## V5NbC2N4 in Amm2, on the lattice of Ta5NbC2N4
HSEsol results
D(E) averaged from about 0.4 eV below to about 0.4 eV above E_F: 0.267 states/eV per atom

## lanthanum scandium oxide La3ScO in Pm-3m, cubic
LAK results
D(E) averaged from about 0.4 eV below to about 0.4 eV above E_F: 0.914 states/eV per atom